First-principles data

monoclinic BaAs2 (space group Pc, monoclinic), (0 1 0) surface plane / r2SCAN+rVV10 (remark: may be polar) / surface energy σ: 0.7 J/m2
hexagonal SrRh3Zn2 (space group P6/mmm, hexagonal), (21-32) surface plane / r2SCAN+rVV10 / surface energy σ: 1.8 J/m2
monoclinic GeTeSe (space group P21/m, monoclinic), (1 0 -2) surface plane / r2SCAN+rVV10 / surface energy σ: 0.3 J/m2
L1₂-ordered Pt3Ag, (1 1 1) surface plane / r2SCAN+rVV10 / surface energy σ: 1.8 J/m2